Computed values

[LDA] lithium bromide (LiBr) (space group F4̄3m), Te at the Br position (TeBr), 1 of 27 replaced (remark: doubtful: it includes the strain energy of another functional's geometry): substitution energy = 3.8 eV
[rev-vdW-DF2] magnesium metasilicate ilmenite, Y at the Mg position (YMg), 1 of 8 replaced (remark: doubtful: it includes the strain energy of another functional's geometry): substitution energy = 3.2 eV
[PET-OMAD-S (machine-learned potential)] niobium tetratelluride (NbTe₄) (space group C2/c), Lu at the Nb position (LuNb), 1 of 6 replaced: substitution energy = -1.1 eV
[LDA] Cd5 S3 Te2 (space group Cm), Br at the Te position (BrTe), 1 of 6 replaced (remark: doubtful: it includes the strain energy of another functional's geometry): substitution energy = -0.2 eV
[r2SCAN] lithium chloride (LiCl) (space group F4̄3m), Zn at the Li position (ZnLi), 1 of 27 replaced: substitution energy = 4.0 eV
[r2SCAN+D3(BJ)-ATM+SOC] chalcopyrite CuAlSe2 (space group I-42d), Sn substituting for Cu, 1 in 10 (remark: doubtful: it includes the strain energy of another functional's geometry): substitution energy = 3.0 eV
[PBEsol] B2 Ga1 P3 (space group P3m1), Zn at the Ga position (ZnGa) (site 1 of 2), 1 of 8 replaced: substitution energy = -0.1 eV
[r2SCAN] MgIr2In (space group Fm-3m), Cd substituting for Mg, 1 in 8: substitution energy = 1.3 eV
[r2SCAN] As1 Mg2 P3 Sn2 (space group C2), In at the Mg position (InMg), 1 of 12 replaced (remark: doubtful): substitution energy = 1.5 eV
[PBEsol] Mg1 Mo1 N2 (space group P6₃/mmc), Cr at the Mg position (CrMg), 1 of 8 replaced: substitution energy = 2.6 eV
[PBEsol] Hf2 N4 Ti3 (space group P3̄m1), O at the N position (ON) (site 2 of 2), 1 of 16 replaced: substitution energy = -1.4 eV
[r2SCAN] La2TiRh4Si3 (space group C222), Zn substituting for Si (4-fold site), 1 in 9: substitution energy = 1.3 eV